Computed values

[r2SCAN+rVV10] monoclinic Sn5Ge3Br16 (Cm): average QTAIM atomic volume of Sn = 24.1 Å³, average QTAIM atomic volume of Ge = 18.4 Å³, average QTAIM atomic volume of Br = 38.7 Å³
[r2SCAN+rVV10 shifted to the HSE06 gap] monoclinic RbNaZnS2 (C2/c): photon energy at which the direct absorption coefficient reaches 1 μm⁻¹ = 3.57 eV, computed offset of the absorption onset above the band gap = 0.06 eV, photon energy at which the direct absorption coefficient reaches 10 μm⁻¹ = 4.65 eV, direct contribution to the absorption coefficient at 589 nm = 0.00 per μm, theoretical maximum power conversion efficiency of a 0.5 μm thick solar cell from direct absorption = 1.0 %
[DFT-r2SCAN] rhombohedral LaMgAu4Ga2 (R-3m): enthalpy of formation = -0.57 eV per atom
[DFT-r2SCAN] hexagonal ScPdIn (P-62m): EFG tensor eigenvalue V_zz for Sc = 1.28 ×10²¹ V/m², EFG asymmetry (Sc) = 0.60, magnitude of the Sc quadrupole coupling constant = 6.81 MHz, highest-frequency Sc NQR line = 1.41 MHz, EFG tensor eigenvalue V_zz for In = 8.77 ×10²¹ V/m², EFG asymmetry (In) = 0.62